formula & symmetry & system & functional & remark & surface energy γ [J/m2] \\
\hline
TaWMo(100) slab & Fmm2 & 4.8 Å film & r²SCAN & doubtful: it includes the strain energy of another functional's geometry & 3.70 \\